(101) facet of SiO₂ (α-cristobalite) terminated by NH₂ at an areal density of 4.9 nm⁻², band of the Si-N stretch of NH2 bonded to Si (one mode per cell) at the reacting site after the step N-H* + Hf(NEtMe)4 → N-Hf(NEtMe)3* + HNEtMe, 1.6 nm² cell by rev-vdW-DF2 (remark: such values missed their lab check in r2SCAN+rVV10; one of several forms of this termination; the product may have lower forms) → harmonic frequency 900 cm^-1